Calculated properties

## free-standing wurtzite (P6_3mc) AlN(11-20) slab with 3 cation layers, clean surface
HSE06 on r2SCAN+rVV10 geometries results
remark: not checked against measurements; the k-mesh can miss a band edge
mean IE of the two faces: 6.02 eV
electron affinity averaged over both surfaces: 2.79 eV
computed E_g (counting any surface states): 3.2 eV

## a free-standing (110) film of 5 cation layers cut from polar orthorhombic (Pca21) ZrO2, polar axis c, bare
HSE06 on r2SCAN+rVV10 geometries results
remark: not checked against measurements; the k-mesh can miss a band edge
ionisation energy on the higher-vacuum-level side: 6.20 eV
lower of the two faces' vacuum levels minus the valence band edge energy: 6.07 eV
EA (higher-vacuum-level surface): 1.58 eV
electron affinity (E_vac − E_C), lower-E_vac surface: 1.45 eV
computed E_g (counting any surface states): 4.6 eV

## vacuum-separated Hf0.5Zr0.5O2 (011) slab containing 8 cation layers and constructed from the monoclinic structure (space group P21/c), ordered in alternate Hf and Zr planes, both in-plane lattice constants strained by +3%, zero adsorbate coverage
r2SCAN+rVV10 results
remark: not checked against measurements; the k-mesh can miss a band edge
ionisation energy on the higher-vacuum-level side: 6.35 eV
lower of the two faces' vacuum levels minus the valence band edge energy: 6.27 eV
EA (higher-vacuum-level surface): 2.24 eV
electron affinity (E_vac − E_C), lower-E_vac surface: 2.17 eV
computed E_g (counting any surface states): 4.1 eV

## 6-cation-layer brookite TiO2(100) slab in vacuum, Miller indices referred to a 9.2 × 5.4 × 5.1 Å cell, 1 H2O adsorbed per 28 Å² surface cell on each side
r2SCAN+rVV10 results
remark: the same calculation in HSE06 missed its lab check; sensitive to the arrangement of H; the k-mesh can miss a band edge
ionization energy from the bulk VBM averaged over both surfaces: 7.44 eV

## a free-standing (10-10) film of 2 cation layers cut from wurtzite (P63mc) GaN, bare
HSE06 on r2SCAN+rVV10 geometries results
remark: not checked against measurements; the film left that phase as it relaxed, and what it became depends on the search; the k-mesh can miss a band edge
mean IE of the two faces: 6.41 eV
electron affinity averaged over both surfaces: 3.02 eV
computed E_g (counting any surface states): 3.4 eV

## a free-standing (11-20) film of 10 cation layers cut from wurtzite (P63mc) ZnO, with 1 NH3 taken up on each face per 29 Å² cell
one-shot HSE06 on r2SCAN+rVV10 orbitals and geometries results
remark: this method missed its lab check; sensitive to the arrangement of H; the k-mesh can miss a band edge
ionization energy from the bulk VBM averaged over both surfaces: 5.37 eV

## isolated slab with 6 metal-atom layers built from bulk antipolar Pbca HfO2 in the (001) orientation, clean slab, indexed to a 10.0 × 5.2 × 5.0 Å bulk cell
one-shot HSE06 on r2SCAN+rVV10 orbitals and geometries results
remark: this method missed its lab check; the k-mesh can miss a band edge
ionization energy from the bulk VBM averaged over both surfaces: 8.64 eV